First-principles data

I4/mcm Mo2B(001) on Cm InGa3N4(010) [wurtzite (11-20)] was studied in r2SCAN+rVV10 with HSE06 band edges (remark: this method failed a lab check: a barrier's change between two metals on one substrate), where its Ec − EF at the interface equals -0.03 eV and its EF − Ev at the interface equals 2.21 eV.